DFT results

PBEsol gives ordered W0.125Mo0.875N in No. 8 a density of states within about 0.4 eV of the Fermi level of 0.398 states/eV per atom.

PBE gives V(Fe)⁰ in marcasite FeTe2 in No. 58 (supercell of 24 atoms) (remark: doubtful) a net spin moment of the cell of 0.622 μB.